Simulation summary

Crystal  Symmetry  Case  Method  Redness a* less yellowness b*
Tm10In3Sb3 (thulium indium antimonide)  P-62m  -  r2SCAN+rVV10  -0.1
LiLa3Se4 (lithium lanthanum selenide)  Pm-3m  wavelength: 633, thickness: 10  DFT (PBEsol)  -0.8
AcHf2N3 (actinium hafnium nitride)  P-3m1  -  DFT (r2SCAN)  -50.2
Bi4Sb3Te  P-3m1  wavelength: 633, thickness: 10  r2SCAN+rVV10  0.7